Crystal & Symmetry & Case & Method & Remark & Result \\
\hline
N substituting for O at the (-111) twin boundary in monoclinic HfO$_2$ & - & O-site substitutional, d = 2.9 Å from the boundary plane, q = -1, 1 solute per 1.32 nm² of boundary area & r2SCAN & not checked against measurements; no finite-size charge correction; the two grains differ in potential & segregation energy relative to a substitutional site in bulk HfO$_2$ (negative = favorable segregation) 0.03 eV \\
amorphous In-Zn-O with In:Zn = 1:2 & - & O atom (neighbours Zn at 1.96 Å (which has 4 O), In at 2.15 Å (5 O), In at 2.15 Å (4 O), Zn at 2.21 Å (5 O); 2.2 Å from the defect) at an O vacancy (charge +2; the missing O was bonded to 1 In and 3 Zn; nearest metals Zn at 2.0 Å, Zn at 2.1 Å, Zn at 2.5 Å, In at 2.8 Å and In at 2.9 Å) & r2SCAN with half a core hole & such values missed their lab check; a learned potential made the glass; includes a lasting rearrangement of the glass & change in oxygen K-edge X-ray absorption onset energy from that of the same atom without the defect 0.26 eV; centre-of-gravity shift of the O K-edge absorption spectrum with respect to the same atom in the defect-free cell -0.13 eV \\
alpha-quartz SiO2 & P3221 & Hf on Si's site next to interstitial Na, net spin 0 μB at charge +1 and 1 μB at charge 0 & DD-r2SCAN & one charge is never the lowest (negative U) & transition level ε(+/0) measured from the VBM 8.55 eV; transition level ε(+/0) measured down from the CBM 2.03 eV \\
near-interfacial C_i defect in the SiO$_2$-on-4H-SiC(1-100) structure & - & 1.0 Å into the amorphous SiO2 from interface 2, bonded to 1 C + 1 O at charge +2, bonded to 1 C + 1 O + 1 Si at charge -2 & HSE06 & one site in one model; a metastable level; includes a wider rearrangement of the stack; the defect moves or rebonds away from this site; not converged with the cell's size; this method missed its lab check & (+1/0) charge transition level above the VBM of 4H-SiC 0.01 eV; energy of the 4H-SiC CBM above the +1/0 transition level 3.13 eV; defect level (+1/0) above E$_V$ of a-SiO$_2$ 2.48 eV; E$_C$ − E$_t$ (+1/0, a-SiO$_2$) 4.99 eV \\
TiCpCl3 adsorbed on Al-terminated Al3Ti(110) precovered with 2.9 CH3CH(CH2)CH3 per nm² & - & cell cross-section 1.4 nm^2 & RPBE//rev-vdW-DF2 & the same calculation in rev-vdW-DF2 missed its lab check on clean surfaces; the program warned about an electronic state; the search may have missed a lower arrangement of the layer & E$_{ads}$ (negative if bound) 0.76 eV; change in E$_{ads}$ with respect to the pristine surface (positive = less strongly bound) 0.87 eV \\
Ru(acac)3* → Ru(acac)2* + acac* on Si-precovered Ru(0001) (12.6 Si/nm²) & - & 1.59 nm² cell, acac: acetylacetonate & harmonic transition-state theory on RPBE//rev-vdW-DF2 & the surface itself rearranges; an adsorbed state may be short-lived; the layer has a lower arrangement that the search missed; the search may have missed a lower arrangement of the layer; the path may rise further; only an estimate, as no saddle converged; may be too fast, as any rise to the separated fragments isn't counted; the reactant is unbound in this method, so this means little & log10 of the rate constant of the forward reaction in s⁻¹ at 200 °C -5.8; log10 of the rate constant of the forward reaction in s⁻¹ at 300 °C -2.7; log10 of the rate constant of the forward reaction in s⁻¹ at 400 °C -0.5 \\
2×1-reconstructed Si(100) slab with both atoms of every dimer singly F-terminated & - & F atom (in C5H2F6O2; bonded to C; F-C 1.33 Å; one of 3 alike) of reacted hexafluoroacetylacetone (enol) (inserted into a surface Si-Si bond), coverage 0.85 × 10¹⁴ cm⁻² & r2SCAN ΔSCF on r2SCAN+rVV10 geometries & not checked against measurements; other products may be lower & F 1s binding energy shift with respect to F bonded to C in Hhfac vapor, average of 3 like atoms -0.81 eV; initial-state part of the F 1s shift (relative to F bonded to C in gaseous Hhfac, a mean over 3 such atoms) 0.60 eV; final-state (screening) part of the F 1s shift (relative to F bonded to C in gaseous Hhfac, a mean over 3 such atoms) -1.41 eV \\
AlRu & Pm-3m & silicon diffusion by exchange with a vacancy, from substitutional Si on the Ru sublattice plus an Ru vacancy, the most stable pair having Si on an Al site & r2SCAN & not checked against measurements; activation energies built on it missed their lab check & E$_m$ (3D) 2.31 eV; highest transition-state energy among the impurity hops, referenced to the ground-state impurity–vacancy complex 2.31 eV \\